Simulation summary

When a nearest-neighbor Si_Hf–Ca_Hf pair in monoclinic hafnium oxide (charge -2, atom: Si with 4 O at 1.62 to 1.72 Å, part of the defect) is calculated with r2SCAN, the Si Bader charge q (ground state) is 3.16 e.
When one NO molecule in low-density amorphous SiO2 (lowest-energy solute site in one amorphous cell, centred 3.27 Å from the nearest atom of the solute-free host, minimum solute–host separation r(N–O) = 3.06 Å) is calculated with PBE0-D3(BJ) on r2SCAN+rVV10 geometries (remark: not checked against measurements; the glass is a bond-switching model; the search can miss sites where the gas takes an electron or reacts), the solution energy (relative to the free gas, negative if bound) is -0.30 eV.